## antiferrodistortive SrTiO3, Re at the Ti position (Re_Ti), charge +2, spin 1/2, about C1 symmetry, nucleus: O with 1 Re at 1.96 Å, 1 Ti at 1.99 Å and 2 Sr at 2.73 to 2.80 Å, 1.96 Å from the atom with the most spin
DD-PBE0 on HSE06 geometries results
remark: some of the distortion may be the host's own
isotropic ¹⁷O hyperfine coupling a: -0.96 MHz
axial ¹⁷O hyperfine coupling b (A∥ = a + 2b): -8.84 MHz
quadrupole coupling eQVzz/h of ¹⁷O: -2.90 MHz
net spin on the atom (in its Voronoi cell): 0.061 electrons

## corundum (Al2O3), Na at the Al position (Na_Al), charge 0, spin 1, about C1 symmetry, nucleus: O with 3 Al at 1.87 to 1.96 Å and 1 Na at 2.11 Å, with the most spin, mean of 2 alike
PBEsol on HSE06 geometries results
isotropic ¹⁷O hyperfine coupling a: -13.7 MHz
axial ¹⁷O hyperfine coupling b (A∥ = a + 2b): -38.1 MHz
quadrupole coupling eQVzz/h of ¹⁷O: -6.83 MHz
net spin on the atom (in its Voronoi cell): 0.477 electrons

## HfZrO4 in Pc, no. 7, Ga–Ti defect pair (Ga_Hf–Ti_Hf), polar orthorhombic phase, Hf and Zr in alternate (001) planes, charge 0, spin 1/2, about C1 symmetry, nucleus: O with 1 Hf at 2.10 Å, 1 O at 2.17 Å, 1 Ti at 2.17 Å and 1 Zr at 2.22 Å, 2.17 Å from the atom with the most spin
HSE results
remark: a lower, rearranged state exists
isotropic ¹⁷O hyperfine coupling a: -74.6 MHz
axial ¹⁷O hyperfine coupling b (A∥ = a + 2b): -75.5 MHz
quadrupole coupling eQVzz/h of ¹⁷O: -6.60 MHz
field-gradient asymmetry η: 0.08
net spin on the atom (in its Voronoi cell): 0.469 electrons
net s spin on the atom (in its PAW sphere): 0.012 electrons

## rutile SnO2 in P4_2/mnm, no. 136, Tc at the Sn position (Tc_Sn), charge +2, spin 1/2, about D2h symmetry, nucleus: O with 3 Sn at 2.04 to 2.07 Å, 5.67 Å from the atom with the most spin, mean of 4 alike
PBEsol on HSE06 geometries results
isotropic ¹⁷O hyperfine coupling a: -1.22 MHz
axial ¹⁷O hyperfine coupling b (A∥ = a + 2b): -0.35 MHz
quadrupole coupling eQVzz/h of ¹⁷O: 6.56 MHz
net spin on the atom (in its Voronoi cell): 0.002 electrons

## monoclinic ZrO2 in P21/c, C on O's site next to Sr on Zr's site, charge -1, spin 1/2, on the O site with 3 Zr at a mean 2.09 Å, about C1 symmetry, nucleus: O with 1 C at 1.44 Å and 3 Zr at 2.22 to 2.25 Å, 1.44 Å from the atom with the most spin
HSE results
isotropic ¹⁷O hyperfine coupling a: -9.64 MHz
axial ¹⁷O hyperfine coupling b (A∥ = a + 2b): -12.1 MHz
quadrupole coupling eQVzz/h of ¹⁷O: -6.83 MHz
field-gradient asymmetry η: 0.40
net spin on the atom (in its Voronoi cell): 0.074 electrons
net s spin on the atom (in its PAW sphere): 0.001 electrons

## alpha-quartz SiO2, As–Ga defect pair (As_Si–Ga_Si), charge +1, spin 1/2, about C1 symmetry, nucleus: O with 1 Si at 1.70 Å and 1 Ga at 1.94 Å, with the most spin
HSE results
remark: HSE06, which gave the structure, may spread the hole too far
isotropic ¹⁷O hyperfine coupling a: -49.6 MHz
axial ¹⁷O hyperfine coupling b (A∥ = a + 2b): -128 MHz
quadrupole coupling eQVzz/h of ¹⁷O: -13.4 MHz
field-gradient asymmetry η: 0.55
net spin on the atom (in its Voronoi cell): 0.849 electrons
net s spin on the atom (in its PAW sphere): 0.012 electrons

## monoclinic HfO2 in P21/c, Si on Hf's site next to Zr on Hf's site, charge -1, spin 1/2, about C1 symmetry, nucleus: O with 1 Si at 1.67 Å and 2 Hf at 2.10 to 2.18 Å, 1.67 Å from the atom with the most spin
DD-PBE0 on HSE06 geometries results
isotropic ¹⁷O hyperfine coupling a: -48.7 MHz
axial ¹⁷O hyperfine coupling b (A∥ = a + 2b): -9.12 MHz
quadrupole coupling eQVzz/h of ¹⁷O: -2.93 MHz
net spin on the atom (in its Voronoi cell): 0.054 electrons

## MgO in Fm-3m, Sc on Mg's site next to a vacancy of Mg, charge +2, spin 3/2, about C2v symmetry, nucleus: O with 5 Mg at 2.09 to 2.20 Å, 2.97 Å from the atom with the most spin, mean of 2 alike
DD-PBE0 on HSE06 geometries results
isotropic ¹⁷O hyperfine coupling a: -16.9 MHz
axial ¹⁷O hyperfine coupling b (A∥ = a + 2b): -27.4 MHz
quadrupole coupling eQVzz/h of ¹⁷O: -10.1 MHz
net spin on the atom (in its Voronoi cell): 0.552 electrons

## ZnO, Cu–S defect pair (Cu_Zn–S_O), charge +1, spin 1, about Cs symmetry, nucleus: O with 4 Zn at 1.95 to 1.98 Å, 5.34 Å from the atom with the most spin, mean of 2 alike
DD-PBE0 on HSE06 geometries results
isotropic ¹⁷O hyperfine coupling a: -2.84 MHz
axial ¹⁷O hyperfine coupling b (A∥ = a + 2b): -1.94 MHz
quadrupole coupling eQVzz/h of ¹⁷O: -0.58 MHz
net spin on the atom (in its Voronoi cell): 0.022 electrons

## β-Ga2O3 in C2/m, no. 12, Zn–Zn defect pair (Zn_Ga–Zn_Ga), charge -1, spin 1/2, on the Ga site with 4 O at a mean 1.84 Å and the Ga site with 4 O at a mean 1.84 Å, about Cs symmetry, nucleus: O with 3 Ga at 1.85 to 1.99 Å, 2.55 Å from the atom with the most spin
HSE results
isotropic ¹⁷O hyperfine coupling a: -25.0 MHz
axial ¹⁷O hyperfine coupling b (A∥ = a + 2b): -16.8 MHz
quadrupole coupling eQVzz/h of ¹⁷O: 4.23 MHz
field-gradient asymmetry η: 0.04
net spin on the atom (in its Voronoi cell): 0.094 electrons
net s spin on the atom (in its PAW sphere): 0.004 electrons

## cubic Y2O3 in Ia-3, no. 206, Zn at the Y position (Zn_Y), charge +2, spin 3/2, on the Y site with 6 O at a mean 2.28 Å, about C3 symmetry, nucleus: O with 3 Y at 2.30 to 2.39 Å, with the most spin, mean of 3 alike
HSE results
remark: a lower, rearranged state exists; the ground state is unsure
isotropic ¹⁷O hyperfine coupling a: -13.1 MHz
axial ¹⁷O hyperfine coupling b (A∥ = a + 2b): -40.6 MHz
quadrupole coupling eQVzz/h of ¹⁷O: -15.5 MHz
field-gradient asymmetry η: 0.03
net spin on the atom (in its Voronoi cell): 0.842 electrons
net s spin on the atom (in its PAW sphere): 0.011 electrons

## rutile TiO2 in P42/mnm, Co on Ti's site, charge +1, spin 1, about C1 symmetry, nucleus: O with 1 Co at 1.81 Å and 2 Ti at 2.21 to 2.23 Å, with the most spin, mean of 2 alike
DD-PBE0 on HSE06 geometries results
remark: this charge is never the stable one
isotropic ¹⁷O hyperfine coupling a: -19.1 MHz
axial ¹⁷O hyperfine coupling b (A∥ = a + 2b): -50.3 MHz
quadrupole coupling eQVzz/h of ¹⁷O: -7.60 MHz
net spin on the atom (in its Voronoi cell): 0.658 electrons

## tetragonal ZrSiO4 in I4_1/amd, no. 141, Y at the Zr position (Y_Zr), charge +1, spin 1, about C1 symmetry, nucleus: O with 1 Si at 1.66 Å and 2 Zr at 2.13 to 2.81 Å, 5.08 Å from the atom with the most spin
HSE results
isotropic ¹⁷O hyperfine coupling a: -27.8 MHz
axial ¹⁷O hyperfine coupling b (A∥ = a + 2b): -45.1 MHz
quadrupole coupling eQVzz/h of ¹⁷O: -9.55 MHz
field-gradient asymmetry η: 0.77
net spin on the atom (in its Voronoi cell): 0.560 electrons
net s spin on the atom (in its PAW sphere): 0.011 electrons

## bixbyite In2O3 in Ia-3, Mg on In's site next to Si on In's site, charge +1, spin 1/2, on the In site with 6 O at a mean 2.18 Å and the In site with 6 O at a mean 2.19 Å, about C1 symmetry, nucleus: O with 1 Si at 1.68 Å and 1 In at 2.34 Å, 2.62 Å from the atom with the most spin
DD-PBE0 on HSE06 geometries results
remark: a lower, rearranged state exists
isotropic ¹⁷O hyperfine coupling a: -5.88 MHz
axial ¹⁷O hyperfine coupling b (A∥ = a + 2b): -11.5 MHz
quadrupole coupling eQVzz/h of ¹⁷O: -4.14 MHz
net spin on the atom (in its Voronoi cell): 0.063 electrons

## tetragonal HfSiO4 in I4_1/amd, no. 141, Co at the Hf position (Co_Hf), charge +1, spin 3, about C1 symmetry, nucleus: O with 1 Si at 1.62 Å, 1 Co at 2.03 Å and 1 Hf at 2.11 Å, 2.03 Å from the atom with the most spin
HSE results
remark: a lower, rearranged state exists; the ground state is unsure
isotropic ¹⁷O hyperfine coupling a: -9.46 MHz
axial ¹⁷O hyperfine coupling b (A∥ = a + 2b): -4.57 MHz
quadrupole coupling eQVzz/h of ¹⁷O: 4.02 MHz
field-gradient asymmetry η: 0.25
net spin on the atom (in its Voronoi cell): 0.144 electrons
net s spin on the atom (in its PAW sphere): 0.008 electrons

## hexagonal La2O3 in P-3m1, Y on La's site next to interstitial H, charge 0, spin 1/2, about Cs symmetry, nucleus: O with 4 La at 2.36 to 2.43 Å and 1 H at 2.46 Å, 2.46 Å from the atom with the most spin, mean of 2 alike
r2SCAN on HSE06 geometries results
remark: this charge is never the stable one; in a test radical the isotropic part was over 25% off the all-electron value
isotropic ¹⁷O hyperfine coupling a: -15.1 MHz
axial ¹⁷O hyperfine coupling b (A∥ = a + 2b): -11.0 MHz